{"formula": "Hg1 In1 P1 Se1", "sg": "R3m", "case": "(11-20) surface plane, 12.6 Å film", "xc": "HISS", "calculated band gap [eV]": 1.67}
{"formula": "pyrite-type SnN2", "xc": "r2SCAN+rVV10", "calculated band gap [eV]": 1.59}
{"formula": "LaZnPO", "sg": "P4/nmm", "case": "(100) surface, 10.0 Å film", "xc": "N12-SX", "calculated band gap [eV]": 1.70, "lab value": "bulk LaZnPO (P4/nmm): band gap 1.5 eV (approximate)"}
{"formula": "As3 Ga1 In3 P1", "sg": "Cm", "case": "(010) surface plane, 10.5 Å film", "xc": "r²SCAN", "calculated band gap [eV]": 1.19}
{"formula": "V3Ru2", "sg": "P4/mmm", "case": "(110) surface, 6.3 Å film", "xc": "vdW-DF3-opt1", "calculated band gap [eV]": 0.00}
{"formula": "NiSiSe", "sg": "Pca21", "xc": "GW (G₀W₀@r2SCAN)", "remark": "doubtful", "calculated band gap [eV]": 0.71}
{"formula": "Mg-Sc-Zr compound MgScZr2", "sg": "P4mm", "case": "(110) surface plane, 11.1 Å film", "xc": "LDA", "calculated band gap [eV]": 0.00}
{"formula": "Fe5Si", "sg": "P-3m1", "case": "(11-20) surface, 5.9 Å film", "xc": "HSE06", "calculated band gap [eV]": 0.00}
{"formula": "Zr-Au compound ZrAu2", "sg": "I4/mmm", "case": "(100) surface plane, 8.9 Å film", "xc": "r²SCAN", "calculated band gap [eV]": 0.00}
{"formula": "lanthanum zinc silicide (LaZnSi)", "sg": "I41md", "case": "(110) surface plane, 7.5 Å film", "xc": "optB86b-vdW", "calculated band gap [eV]": 0.00}
{"formula": "strontium tin selenide (SrSn2Se3)", "sg": "Pmc21", "xc": "HSE06", "calculated band gap [eV]": 0.69}
{"formula": "Na2MgSnSe4", "sg": "I-4", "case": "(100) surface, 6.9 Å film", "xc": "HISS", "calculated band gap [eV]": 3.10}
{"formula": "CaZnO2", "sg": "Pnma", "xc": "DD-r2SCANH", "calculated band gap [eV]": 4.57}
{"formula": "Nb-Al-Co compound NbAlCo2", "sg": "I-4m2", "xc": "HSE06", "calculated band gap [eV]": 0.00}
{"formula": "barium titanium oxide (BaTiO3)", "sg": "C2/c", "case": "(110) surface plane, 15.1 Å film", "xc": "HISS+SOC", "calculated band gap [eV]": 5.87, "lab value": "bulk BaTiO3 (P4mm): band gap 3.25 eV"}
{"formula": "Zn-Sn compound ZnSn4", "sg": "Ccce", "xc": "HSE06", "calculated band gap [eV]": 0.00}
{"formula": "hafnium titanium nickel silicide (HfTiNiSi2)", "sg": "I-4m2", "case": "(100) surface plane, 9.5 Å film", "xc": "HSE06", "calculated band gap [eV]": 0.00}
{"formula": "As1 In2 P1 S2", "sg": "Pm", "xc": "LDA", "calculated band gap [eV]": 0.00}
{"formula": "A-La2O3", "xc": "HISS+SOC", "calculated band gap [eV]": 5.92, "lab value": "band gap 5.4 eV"}
{"formula": "Ag-Cu compound Ag7Cu", "sg": "P4/mmm", "case": "(110) surface plane, 4.0 Å film", "xc": "HSE06", "calculated band gap [eV]": 0.00}
{"formula": "Ba-La-Pt compound BaLa2Pt", "sg": "R-3m", "case": "(11-20) surface plane, 4.2 Å film", "xc": "HISS", "calculated band gap [eV]": 0.00}
{"formula": "Ge1 Pt1 S4", "sg": "P2/m", "xc": "AM05", "calculated band gap [eV]": 1.12}
{"formula": "C2 N1 Zr3", "sg": "P-3m1", "xc": "HSE06", "calculated band gap [eV]": 0.00}
{"formula": "Cd2Zn2S3Te", "sg": "R3m", "case": "(11-20) surface, 4.0 Å film", "xc": "N12-SX", "calculated band gap [eV]": 3.42}